RPBE//rev-vdW-DF2 predicts that the reaction SiI3N(C(CH3)(NCH3))(CH3)* → Me-amd* + SiI3* on Ni-terminated δ-Ni2Si(100) (axes b < a < c) (Me-amd: N,N'-dimethylacetamidinate) (remark: the path may rise further; only an estimate, as no saddle converged; further bonds break past the saddle) has an energy of the transition state relative to the gas-phase reactant of -0.02 eV.

r²SCAN+rVV10 gives the reaction N-H* + MoCl5 → N-MoCl4* + HCl on amorphous Si<sub>3</sub>N<sub>4</sub>, surface groups: 4.3 NH<sub>2</sub>/nm² + 4.3 NH/nm² (cell footprint 1.16 nm²) (remark: its edge-sharing tetrahedra may be unusually reactive; one patch of a glass that a learned potential made; the slab has a lower form) a length of the new Mo-N bond in the product of 1.90 Å.

ωB97M-V//ωB97X-D3(BJ) gives the electron-induced dipolar dissociation of gaseous SiH(NH<sub>2</sub>)<sub>3</sub> into SiH(NH<sub>2</sub>)<sub>2</sub>⁺ and NH<sub>2</sub>⁻ (remark: not checked against measurements) a thermochemical threshold energy at 0 K of 9.85 eV.

r²SCAN gives (111) cleavage through a layer of substitutional Cr on Al sites in aluminium (#225) (3.63 Cr atoms/nm² (1 per 4 primitive in-plane cells), charge-neutral supercell, cleavage plane between atomic layers 2.30 Å apart, Cr in the crystal prior to cleavage) a Bader charge of Cr of -0.03 e, a shortest Cr-Al distance of 2.783 Å, a magnetic moment of Cr of 2.87 μB and an expansion normal to the sheet of -0.05 Å.

ωB97M-V/SMD//B3LYP-D4 gives the third intermediate in the aqueous cleavage of the Si-O bond of Si(OH)2-O in the ring Si(OH)2O(SiH2O) (a cluster model of strained SiO2) by OH⁻ (3 further explicit waters, etchant at 1 mol/L, associative path; at this point: adduct) a Si-O Wiberg bond order (bond to the leaving group) of 0.44, an intrinsic atomic orbital charge on the central Si of 1.85 e and an intrinsic atomic orbital charge on the leaving O of -1.09 e.

harmonic transition-state theory on RPBE//rev-vdW-DF2 gives the reaction CHNH2* → CNH2* + H* on Si-terminated ZrSi2(021) (axes c < a < b) a log10 of the forward rate constant in s⁻¹ (200 °C) of 3.0, a log10 of the forward rate constant in s⁻¹ (300 °C) of 4.8, a log10 of the forward rate constant in s⁻¹ (400 °C) of 6.0 and a log10 of the backward rate constant in s⁻¹ (300 °C, per site at unit coverages) of 7.2.

rev-vdW-DF2 predicts that the elementary step NH<sub>3</sub>* + F* → NH<sub>2</sub>* + HF* on Co(0001) (remark: not checked against measurements) has a reaction energy (each species adsorbed separately) of 0.82 eV.

HSE06 predicts that a vacancy–F defect pair (Vac<sub>Ga</sub>–F<sub>i</sub>) in hexagonal gallium mononitride (charge +1, spin 3/2, about C3v symmetry, nucleus: Ga with 4 N at 1.94 to 1.95 Å, 3.46 Å from the atom with the most spin, mean of 3 alike) (remark: a state with opposed spins is lower; the ground state is unsure; the isotropic part lacks core polarization) has an isotropic ⁶⁹Ga hyperfine coupling a of -2.35 MHz and an axial ⁶⁹Ga hyperfine coupling b (A∥ = a + 2b) of 0.21 MHz.

r²SCAN+rVV10 predicts that one HF molecule in a-SiO<sub>2</sub> (1 OH per 6 Si, Si<sub>36</sub>O<sub>75</sub>H<sub>6</sub> supercell) (single-cell bottleneck in a ring containing 9 silicon and 9 oxygen atoms, center-to-nearest-atom distance 2.17 Å in the pristine glass, closest approach 1.73 Å between H and O) (remark: the glass is a bond-switching model) has a length of the hop over the barrier of 4.0 Å, a largest net move of an atom of the glass in the hop over the barrier of 0.4 Å, a barrier of that single hop from its shallower side (at coarser settings) of 0.18 eV and a barrier of that single hop from its deeper side (at coarser settings) of 0.44 eV.

rev-vdW-DF2 gives a single substitutional P impurity in the surface plane of Pd(100) (remark: this method missed its lab check on pure metals) a substitution energy (P taken from gaseous PH3 minus 3/2 H2, Pd returned to solid Pd) of -2.10 eV and a segregation energy (from the like site 3.9 Å deep, negative if this site is favored) of -0.80 eV.

ωB97M-V//r²SCAN+rVV10 predicts that aniline adsorbed on a-SiO<sub>2</sub> (4.1 Si-CH<sub>3</sub>/nm²) (cell footprint 1.45 nm²) (remark: not checked against measurements; one patch of a glass that a learned potential made; the slab may have a lower form) has a molecular adsorption energy (negative if bound) of -0.92 eV.

HSE06 + Boltzmann transport with a constant mean free path predicts that SnNb<sub>3</sub>S<sub>6</sub> (#193) (r2SCAN-relaxed structure) (remark: not checked against measurements) has a transverse orbital magnetoresistance Δρ/ρ (averaged over three axes, with field times mean free path at 100 T nm) of 1.8 %, a transverse orbital magnetoresistance Δρ/ρ (averaged over three axes, with field times mean free path at 1000 T nm) of 47 %, a longitudinal orbital magnetoresistance Δρ/ρ (averaged over three axes, with field times mean free path at 100 T nm) of 0.17 % and a longitudinal orbital magnetoresistance Δρ/ρ (averaged over three axes, with field times mean free path at 1000 T nm) of 0.88 %.

optB88-vdW//rev-vdW-DF2 predicts that the splitting of surface-bound SiO into adsorbed oxygen and silicon atoms on Si-terminated tetragonal WSi<sub>2</sub>(112) (remark: the same calculation in rev-vdW-DF2 missed its lab check) has an activation barrier from the adsorbed reactant of 0.41 eV and an energy of the transition state relative to the gas-phase reactant of -1.91 eV.

r²SCAN+rVV10 gives the (31-40)-oriented 180° domain wall in ZnS with the wurtzite structure (at +4% biaxial strain transverse to the polar axis, IDB* domain wall, kink-to-kink distance 3½ cells, step carried by the kinks already present) (remark: not checked against measurements; small changes of the gap are unreliable) a theoretical band gap (of a single domain, on the supercell's k-mesh) of 2.47 eV, a theoretical band gap (with the walls, on the supercell's k-mesh) of 2.45 eV, a valence band edge relative to a single domain's of 0.02 eV and a conduction band edge relative to a single domain's of 0.01 eV.

LAK predicts that Al-for-Hf substitution in a monoclinic HfO<sub>2</sub>(010) stack with W(110) electrodes on both sides (3.0 Å from the electrode's outer plane at interface 1, at a site bonded to 5 O, 9.4×10¹³ per cm²) (remark: one site in one model; not checked against measurements) has a formation energy at the electrode's Fermi level (against fcc Al and hcp Hf) of 0.50 eV.

rev-vdW-DF2 predicts that a single S_Al defect 1.1 Å beneath the Al-terminated Al<sub>3</sub>Ta(110) surface (relaxed S position: off-site) has a height of S above the clean surface's top atoms of 0.07 Å, a displacement of S from the lattice site of 1.12 Å, a distance from S to the nearest Al of 2.60 Å, a distance from S to the nearest Ta of 2.89 Å, a Bader charge of S of -1.38 e and a largest displacement of a host atom of 0.14 Å.

rev-vdW-DF2 predicts that an ordered monolayer of the amine C18H39N (R-NH2 → RNH2*, R = octadecyl) on clean W(110) (4.04 molecules/nm², 2 per cell) (remark: this kind of calculation missed its lab check; such changes were mostly too negative) has a change in work function on coating of -2.71 eV.

CCSD(T)//PBE0-D3(BJ) predicts that the gas-phase reaction AlMe2Cl → AlMeCl + Me (remark: not checked against measurements) has a bond dissociation enthalpy at 298 K of 345.3 kJ/mol.

ωB97M-V/SMD//B3LYP-D4 with no outer waters predicts that aqueous [Ca(C4H4O6)(H2O)5] (dodecahedral, singlet, ligand bound by 2 alcohol OH and 1 carboxyl O, protonated at coordinated alcohol O ×2; ligand, in any protonation state: L-tartrate) has a Wiberg bond order from Ca to the ligand's carboxyl O of 0.07, a Wiberg bond order from Ca to the ligand's alcohol OH of 0.04, a lowest Wiberg bond order from Ca to water of 0.05 and a highest Wiberg bond order from Ca to water of 0.06.

optB88-vdW//rev-vdW-DF2 gives the formation of Mo(HF)(NH)F<sub>3</sub>* from Mo(NH<sub>2</sub>)F<sub>4</sub>* on the Mo/N-terminated (001) surface of β-Mo<sub>2</sub>N (remark: this method puts whole depositions too far uphill) a reaction energy (each species adsorbed separately) of 1.14 eV.

r²SCAN gives MgCu2-type Al<sub>2</sub>Ca (remark: not checked against measurements) a share of the Fermi surface area (closed electron pockets) of 37 % and a share of the Fermi surface area (closed hole pockets) of 64 %.

r²SCAN+rVV10 on rescaled rev-vdW-DF2 geometries predicts that P in place of one Ti atom 1.0 Å below the Si-terminated C54-TiSi2(111) surface (axes a < b < c, P relaxes off the site) (remark: the same calculation in rev-vdW-DF2 missed its lab check on pure metals; the clean surface is partly reconstructed; metastable, as the impurity lies lower away from the site) has a substitution energy (P taken from gaseous PH3 minus 3/2 H2, Ti returned to solid Ti) of 2.05 eV and a segregation energy (from the like site 4.7 Å deep, negative if this site is favored) of -2.16 eV.

PBEsol ΔSCF on r²SCAN+rVV10 geometries predicts that a Si atom (in Cl2HSi; bonded to H and 2 Cl, and to Ge of the surface) of reacted SiHCl3 (split into Cl2HSi (on Ge) and Cl (on Ge)) on bare Ge(100), with buckled dimers (p(2×2)) (coverage 0.78 per nm²) (remark: not checked against measurements; other products may be lower) has a core-level Si 2p3/2 binding-energy shift (relative to Si bonded to H and 3 Cl in gaseous SiHCl3) of -3.04 eV.

HSE06 on r²SCAN geometries gives a Zn atom (bonded to 5 O; to 4 O without the defect; 2.35 Å from the defect) at interstitial H (charge +1; as a hydroxyl; nearest metals Zn at 2.3 Å, Ga at 2.4 Å, Ga at 2.7 Å, Zn at 2.8 Å and Zn at 3.2 Å) in a-InGaZnO (In:Ga:Zn = 1:1:4) (remark: such values missed their lab check; a learned potential made the glass; includes a lasting rearrangement of the glass) a quadrupole coupling C_Q of ⁶⁷Zn of -9.3 MHz.

HSE06 ΔSCF on r²SCAN+rVV10 geometries predicts that a Cl atom (bonded to 2 Zr of the surface) of the adsorbed product of the step HfCl4 → HfCl3* + Cl* on clean (-111) face of ZrO<sub>2</sub> in the monoclinic phase (areal coverage of 0.75 per square nanometer) (remark: not checked against measurements; the product may have lower forms) has a core-level Cl 2p3/2 binding-energy shift (relative to Cl bonded to Hf in gaseous HfCl4) of -2.97 eV.

ωB97M-V//ωB97X-D3(BJ) predicts that the gas-phase dissociation HCOOMe⁺ → OCH3⁺ (rearranged) + HCO (parent molecule: methyl formate) (remark: not checked against measurements) has a dissociation energy at 0 K of 0.73 eV.

a mean-field microkinetic model on r²SCAN+rVV10//rev-vdW-DF2 (worse than guessing on published processes) predicts that thermal ALD Rh on Rh(111), pulse sequence [RhCl(CO)<sub>2</sub>]2 → HCHO (doses: 10 Pa for 2 s then 100 Pa for 10 s, with 5 s purges) (remark: this model missed its lab check; the model has no sink for the precursor's carbon, so any that stays limits growth; the slab's lower magnetic state isn't used; no growth of Rh; that may be false, as this functional puts deposition too far uphill) has a net Rh growth per cycle (100 °C) of 0.00 atoms/nm².

r²SCAN+rVV10 gives BMe3 adsorbed on bare TiN(100) (coverage 0.86 per nm², intact) a net Bader charge on the adsorbate of -0.09 e and a work function change on adsorption of 0.15 eV.

PBEsol predicts that the P21/c monoclinic phase of ZrO<sub>2</sub> with Si dopants occupying 12.5% of cation sites (0 GPa, Zr<sub>28</sub>Si<sub>4</sub>O<sub>64</sub> quasirandom supercell, single configuration) (remark: a more distorted form of the stress-free monoclinic phase is lower) has a mean static permittivity (at fixed strain) of 21.1, a lowest principal static permittivity (at fixed strain) of 17.2, a middle principal static permittivity (at fixed strain) of 21.2 and a highest principal static permittivity (at fixed strain) of 24.9.

LDA gives polar orthorhombic ZrO<sub>2</sub> (space group 29) with cation-site Nd at 6.25% and compensating O vacancies on 1.56% of the O sublattice ((111) film with ε<sub>xx</sub> = ε<sub>yy</sub> = 0% in the film plane, one quasirandom Zr<sub>30</sub>Nd<sub>2</sub>O<sub>63</sub> supercell, monodomain, index 1 for the long axis, index 3 for the polarization direction relative to fluorite) (remark: not checked against measurements) an elastic constant C44 of 80 GPa, an elastic constant C55 of 80 GPa and an elastic constant C66 of 111 GPa.

ωB97M-V//ωB97X-D3(BJ) gives gaseous P(OMe) (name: methoxophosphorus) a change in the cation's energy on relaxing from the neutral's geometry of -0.35 eV and a change in the anion's energy on relaxing from the neutral's geometry of -0.11 eV.

scalar-relativistic r²SCAN gives the Zr–Tc pair (neutral atoms, isolated) (lowest-lying state found, classical elastic scattering, repulsive part of the interaction, Tc initially at rest, vs. Zr lab kinetic energy) (remark: not checked against measurements) a nuclear stopping cross section (at 193 eV) of 422 eV Å², a nuclear stopping cross section (at 580 eV) of 860 eV Å², a nuclear stopping cross section (at 1932 eV) of 1660 eV Å² and a nuclear stopping cross section (at 5795 eV) of 2610 eV Å².